DFT results

Within r2SCAN, Ag2BeGeSe4 (I-4) is found to have a lattice thermal conductivity along a at 300 K by the Boltzmann equation in r2SCAN of 0.87 W/(m K), a lattice thermal conductivity along b at 300 K by the Boltzmann equation in r2SCAN of 0.87 W/(m K), a lattice thermal conductivity along c at 300 K by the Boltzmann equation in r2SCAN of 0.65 W/(m K), a free path beyond which half of the heat is carried at 300 K by the Boltzmann equation in r2SCAN of 11.6 nm, a mean lattice thermal conductivity with one isotope of each element at 300 K by the Boltzmann equation in r2SCAN of 0.80 W/(m K) and a share of the heat-carrying phonons' scattering that is by four-phonon collisions at 300 K by the Boltzmann equation in r2SCAN of 31.1 %.

SrRh2P2 (I4/mmm) was studied in r2SCAN, where its phonon-limited resistivity at 300 K equals 37.3 μΩ cm.

Within HSEsol, ordered Mg0.5Zn0.5Te (P-4m2) is found to have a calculated band gap of 2.47 eV.

Within r2SCAN, Ba3Lu4O9 (R3) is found to have a density of 8.00 g/cm³, an energy above competing phases of -8 meV/atom and a cohesive energy of 6.51 eV/atom.

Ca4GaSi3 (Pmm2) was studied in Meep, on r2SCAN, where its wire-grid extinction ratio at 365 nm equals 27.1 dB and its wire-grid transmittance at 365 nm equals 65 %.

Within r2SCAN+D4, orthorhombic SiAs2 is found to have a net moment of 0.00 μB/atom.

Within r2SCAN, SrMn2P2 (P-3m1) is found to have an energy of formation of -0.98 eV/atom.

Within r2SCAN+D4, ordered GaTe0.25Se0.75 (P6_3mc) is found to have a volume of 26.1 Å³/atom.

Cu7Ag (Pmmm) was studied in r2SCAN, where its energy of formation equals 0.05 eV/atom.

Within r2SCAN, Mn7(PO4)6 (P-1) is found to have a shear modulus of 29 GPa and a Young's modulus of 76 GPa.

LaTaN3 (P21/c) was studied in r2SCAN, where its energy of formation equals -1.37 eV/atom.

orthorhombic YPdAl was studied in r2SCAN, where its ratio of the second-greatest to the greatest of the three principal plasma energies equals 0.92, its share of sunlight that a flat surface absorbs equals 40 %, its transmittance of daylight through a film 200 nm thick equals 0.00 %, its plasmonic quality −ε1/ε2 at 555 nm equals 0.23, its reflectance at 555 nm equals 57 % and its contrast of the reflectance between polarisations at 555 nm equals 15 points.